Simulation summary

At the DD-PBE0 on HSE06 geometries level, a substitutional Sc impurity (Sc_Si) in diamond cubic silicon (space group Fd3̄m) (charge 0, spin 1/2, about Cs symmetry, nucleus: Si with 4 Si at 2.32 to 2.36 Å, 2.32 Å from the atom with the most spin, mean of 2 alike) (remark: sensitive to the k-mesh; rough, as it's sensitive to the k-mesh; the isotropic part lacks core polarization) shows a ²⁹Si Fermi contact term of 3.65 MHz and an anisotropic part b of the silicon-29 hyperfine interaction (where A∥ = a + 2b) of -2.75 MHz.